non-crystalline Si₃N₄ with 4.3 surface NH₂ and 4.3 surface NH per square nanometer, reaction [C6H4N3]* + Ru(tmm)(CO)3 → [C6H4N3]Ru(tmm)(CO)2* + CO (Ru(tmm)(CO)3 = tricarbonyl(trimethylenemethane)ruthenium) at a full inhibitor layer of benzotriazole (bound by benzotriazole + NH2* → C6H4N3* + NH3; 3.4 per nm²), 1.16 nm² cell, gas at 10 Pa by transition-state theory on rev-vdW-DF2//r2SCAN+rVV10 (remark: not checked against measurements; from a constrained structure, not a true saddle; its edge-sharing tetrahedra may be unusually reactive; one patch of a glass that a learned potential made; the slab has a lower form; with estimated vibrations) -> log10 of the rate constant of the reaction from the adsorbed state in s⁻¹ (250 °C) -26.1
clean (0001) facet of Ru, reaction HfCp(NMe2)3 → Hf(C5H5)(NMe2)2* + NMe2* (HfCp(NMe2)3 = (cyclopentadienyl)tris(dimethylamido)hafnium) at a full inhibitor layer of 1,3-dimethylimidazol-2-ylidene (bound by IMe → C5H7N2* + ½ H2; 3.8 per nm²), 1.57 nm² cell, gas at 10 Pa by transition-state theory on rev-vdW-DF2//r2SCAN+rVV10 (remark: not checked against measurements; a surface atom is drawn up, over an unknown barrier; from a constrained structure, not a true saddle; with estimated vibrations) -> log10 of the rate constant of the reaction from the adsorbed state in s⁻¹ (250 °C) -45.7
a-HfO₂ with an OH site density of 6.7 sites/nm², reaction O-H* + Hf(NMe2)4 → O-Hf(NMe2)3* + HNMe2 (Hf(NMe2)4 = tetrakis(dimethylamido)hafnium) at a full inhibitor layer of 1,2,4-triazole (bound by triazole + OH* → C2H2N3* + H2O; 4.2 per nm²), 1.19 nm² cell, gas at 10 Pa by transition-state theory on ωB97M-V//r2SCAN+rVV10 (remark: not checked against measurements; one patch of a glass that a learned potential made; with estimated vibrations) -> log10 of the rate constant of the reaction from the adsorbed state in s⁻¹ (250 °C) -1.3
clean (110) facet of W, reaction [C11H19O2]* + HfCl4 → Cl* + [C11H19O2]HfCl3* at a full inhibitor layer of 2,2,6,6-tetramethyl-3,5-heptanedione (enol) (bound by Hthd → C11H19O2* + ½ H2; 1.3 per nm²), 1.48 nm² cell, gas at 10 Pa by transition-state theory on optB88-vdW//r2SCAN+rVV10 (remark: not checked against measurements; from a constrained structure, not a true saddle; the top may be a constrained point on the way into the layer; with estimated vibrations) -> log10 of the rate constant of the reaction from the adsorbed state in s⁻¹ (250 °C) 3.5
clean (111) facet of Cu, reaction HfCp(NMe2)3 → C11H22HfN3* + H* (by C-H scission; HfCp(NMe2)3 = (cyclopentadienyl)tris(dimethylamido)hafnium) at a full inhibitor layer of benzenethiol (bound by PhSH → C6H5S* + ½ H2; 5.4 per nm²), 1.48 nm² cell, gas at 10 Pa by transition-state theory on rev-vdW-DF2//r2SCAN+rVV10 (remark: not checked against measurements; a surface atom is drawn up, over an unknown barrier; from a constrained structure, not a true saddle; its electronic state is in doubt; with estimated vibrations) -> log10 of the rate constant of the reaction from the adsorbed state in s⁻¹ (250 °C) -20.1
TiN (100), bare, reaction [C2H5O]* + Ru(EtCp)(dmpd) → dmpd* + [C2H5O]Ru(EtCp) (Ru(EtCp)(dmpd) = (2,4-dimethylpentadienyl)(ethylcyclopentadienyl)ruthenium) at a full inhibitor layer of ethanol (bound by EtOH → C2H5O* + ½ H2; 6.7 per nm²), 1.78 nm² cell, gas at 10 Pa by transition-state theory on rev-vdW-DF2//r2SCAN+rVV10 (remark: not checked against measurements; from a constrained structure, not a true saddle; its electronic state is in doubt; with estimated vibrations) -> log10 of the rate constant of the reaction from the adsorbed state in s⁻¹ (250 °C) -50.4
a-SiO₂ with an OH site density of 4.1 sites/nm², reaction Ru(tmm)(CO)3 → Ru(tmm)(CO)2* + CO (Ru(tmm)(CO)3 = tricarbonyl(trimethylenemethane)ruthenium) at a full inhibitor layer of (3-aminopropyl)triethoxysilane (bound by APTES + H* → SiC7H18NO2* + C2H6O; 1.4 per nm²), less one molecule per cell,, 1.45 nm² cell, gas at 10 Pa by transition-state theory on optB88-vdW//r2SCAN+rVV10 (remark: not checked against measurements; one patch of a glass that a learned potential made; the slab has a lower form; with estimated vibrations) -> log10 of the rate constant of the reaction from the adsorbed state in s⁻¹ (250 °C) -4.1
amorphous TiO2 with 4.1 OH per nm², reaction MoCl5 → MoCl4* + Cl* at a full inhibitor layer of bis(dimethylamino)dimethylsilane (bound by SiMe2(NMe2)2 + H* → SiC4H12N* + C2H7N; 2.0 per nm²), 1.46 nm² cell, gas at 10 Pa by transition-state theory on optB88-vdW//r2SCAN+rVV10 (remark: not checked against measurements; one patch of a glass that a learned potential made; the adsorbed precursor is ionized, so this holds only at about one per cell; with estimated vibrations) -> log10 of the rate constant of the reaction from the adsorbed state in s⁻¹ (400 °C) 8.9